## O vacancy near the interface in HfO2/SiO2/Si(001), 0.1 Å into the amorphous HfO2 from interface 3, the second SiO2/HfO2 interface, bonded to 2 hafnium and 1 silicon atoms
hybrid DFT (HSE06) results
remark: one site in one model; a lower structure may be missing; this method missed its lab check; includes rebonding
ΔQ between the relaxed geometries of charge states +2 and 0: 10.2 amu^½ Å